crystal, space group, theory, remark, polycrystalline shear wave velocity [km/s], elastic-constant Debye temperature TD [K]
Ag₂CdGeS₂TeSe, P1, PBEsol, -, 1.664, 190.9
ordered Mg₀.₂₅Zn₀.₇₅Te₀.₂₅S₀.₅Se₀.₂₅, Amm2, SevenNet-l3i5 (machine-learned potential), -, 2.105, 243.4
CaAg2Au3, R3m, PET-OMAD-S (machine-learned potential), -, 1.701, 212.6
ScAl3Ir4, Im-3m, PET-OMAD-S (machine-learned potential), -, 2.943, 404.5
Fe₃InAl₂, P4/mmm, PBEsol, -, 3.142, 441.5
Na2LiSe3, Cm, PBEsol, -, 1.506, 173.0
CaAlInO4, P21/m, PBEsol, -, 3.192, 464.2
CuPtAl₂, Cmmm, PBEsol, doubtful: it relaxed to a cell whose proportions differ from the given one's by over 8%, 2.273, 318.9
VCr3Se3S3, P1, MACE-MPA-0 (machine-learned potential), not the ground state, 2.971, 366.7
AlGa₂PO₇, Cm, PBEsol, -, 3.979, 600.2
CoPtCu, P4/nmm, PBEsol, -, 2.570, 370.1
Cu₂CdSiO₄, C2/m, HSE06, -, 2.942, 434.3
Mg2SeTe, P4/mmm, PBEsol, -, 2.852, 330.1
BeCu₂GeSe₃S, Cm, PET-OMAD-S (machine-learned potential), -, 2.559, 318.4
Lu₃S₄, C2/m, PBEsol, -, 2.524, 298.4
Li₂ZnSiS₂Se₂, C2, PBEsol, -, 2.370, 289.6
ZnHfN2, I-42d, PBEsol, -, 2.359, 333.7
ordered Sc₃Bi₂Se₀.₅S₀.₅, C2/m, SevenNet-l3i5 (machine-learned potential), -, 2.090, 239.8
Ta₁₀CoCu, C2/m, MACE-MPA-0 (machine-learned potential), -, 1.789, 233.7
ordered Mg₀.₂₅Cd₀.₂₅Zn₀.₅Se₀.₇₅S₀.₂₅, Cm, MACE-MPA-0+D3(BJ) (machine-learned potential), -, 2.061, 238.8
LaHf₂Zn₃In₆, C2/m, PET-MAD-S 1.6 (machine-learned potential), -, 2.067, 247.1
ordered Sr₀.₅Ca₀.₅S₂, P2/c, PBEsol, -, 2.502, 290.4
ordered Cd₀.₂₅Hg₀.₇₅S₀.₂₅Se₀.₅Te₀.₂₅, Cm, Stillinger-Weber (force field), -, 1.675, 182.8
NaAgSe, Cmme, r²SCAN, doubtful: it relaxed to a cell whose proportions differ from the given one's by over 8%, 1.163, 130.4